Computed values

amorphous InGaZnO4 with a low mass density of 5.24 g cm⁻³, Zn atom (neighbours O at 1.99, 2.03, 2.08 and 2.09 Å; H at 1.83 Å; nearest metal Zn at 2.93 Å; 1.83 Å from the defect) at interstitial H (charge -1; as H on metal; nearest metals Zn at 1.8 Å, In at 1.9 Å, Zn at 2.7 Å, Ga at 2.7 Å and In at 2.8 Å) by r²SCAN (remark: not checked against measurements; a learned potential made the glass; usually not the lowest form at this charge; includes a lasting rearrangement of the glass; without the cell's charged background, about 0.2 eV higher per unit of positive charge; with the core hole its sign may differ) => initial-state Zn 1s core-level binding energy shift relative to the Zn average in the defect-free film -0.16 eV, initial-state Zn 1s core-level binding energy shift relative to the same atom in the defect-free structure 0.19 eV